Computed values

Compound & Symmetry & System & Theory & Remark & Result \\
\hline
Sn4AgPt3La2 & P-4m2 & germanium substitutional on tin (site 2 of 3), 1/16 substitution & HISS & - & electronic density of states near the Fermi level (within about 0.4 eV) 0.330 states/eV per atom \\
AuSb2S2 & P-1 & nickel substitutional on gold, 1/6 substitution & HSE12s & - & electronic density of states near the Fermi level (within about 0.4 eV) 0.190 states/eV per atom \\
In2FeSe4(1 0 1) slab & I-42m & 15.4 Å thin film & PET-OMat-S (machine-learned potential) & - & surface energy 0.34 J m⁻² \\
Hf5Te4 & I4/m & tungsten substitutional on hafnium (13-fold site), 1/15 substitution & M06-SX & - & electronic density of states near the Fermi level (within about 0.4 eV) 0.347 states/eV per atom \\
ordered Rb0.5Na2.5As & Immm & - & sX-LDA & doubtful: the gap is so narrow that the bands may be crossed or inverted & theoretical energy gap 0.05 eV \\
BiMnNa & P4/nmm & neutral vacant bismuth site, 24-atom simulation cell, with respect to the elemental phases & r2SCAN & doubtful: it includes the strain energy of another functional's geometry & defect formation energy 2.67 eV \\
Rb4AsI & C2/m & - & MS-PBEl & - & theoretical energy gap 0.16 eV \\
Al5Cu3IrRu & Cm & - & PBEsol & - & mean atomic volume 14.0 Å^3/atom \\
Pd & Fm-3m & As substituting for Pd, 1 in 27 & r2SCAN+SOC & - & substitution energy E_sub -1.18 eV \\
Pt7Nb & P-1 & - & PBEsol & - & mean atomic volume 15.2 Å^3/atom \\
ScNaCs2H6 & - & film with its surfaces parallel to the (110) planes, approximately 9 Å thick, with Br on the outermost H sites & PBEsol & - & vertical height h between the lowest and highest atoms 10.48 Å; separation between a replacement atom and the closest atom in the rest of the thin film 2.506 Å \\
Sc5As4S(1 1 0) slab & I4/m & 12.0 Å thin film & HISS & - & electronic density of states near the Fermi level (within about 0.2 eV) 0.176 states/eV per atom \\
Al7Ti & P2/m & neutral aluminum-on-titanium antisite, 32-atom supercell, Ti-rich conditions & PBEsol & - & defect formation energy 0.91 eV \\
spinel Ni2GeO4 & - & gold substitutional on nickel, 1/8 substitution & HSE06 & doubtful: the moment doesn't fit the electron count, so bands are partly filled on this k-mesh & theoretical largest spacing between adjacent energy levels near the Fermi level 0.880 eV; theoretical E_LUMO − E_HOMO 0.000 eV; total spin magnetic moment of the cell 14 μB; largest local magnetic moment (spin contribution) 1.723 μB \\
ordered Hf0.5Ti0.5SiO4 & P3 & neutral vacant silicon site (site 2 of 2), 36-atom simulation cell, with respect to the elemental phases & PBEsol & - & defect formation energy 13.43 eV \\
Ag2CaTeSe4(1 1 0) slab & Imma & 5.7 Å thin film & PBEsol & - & E_vac − E_VBM 5.00 eV \\